First-principles data

| formula | space group | case | method | Seebeck coefficient at 300 K (doping 1e+18 per cm³) [μV/K] | Seebeck coefficient at 300 K (doping 1e+19 per cm³) [μV/K] | Seebeck coefficient at 300 K (doping 1e+20 per cm³) [μV/K] | Seebeck coefficient at 300 K (doping 1e+21 per cm³) [μV/K] |
|---|---|---|---|---|---|---|---|
| dolomite-type BaTi(BO3)2 | R-3, No. 148 | mobile holes (h⁺) | r2SCAN + SOC | 643 | 445 | 252 | 87 |
| CaMoN3 | C2/m, No. 12 | mobile holes (h⁺) | HSE06 + SOC | 784 | 585 | 387 | 186 |